Calculated properties

Formula; Symmetry; Case; Method; Remark; CBM depth below vacuum [eV]
CdNSbSi(11-20) surface; No. 156; film 7.8 angstroms in thickness; DFT (PBEsol); -; 3.88
GaInSe2; No. 164; two-dimensional (2D) nanosheet, 1 monolayer; PBE+D3(BJ); doubtful; 4.40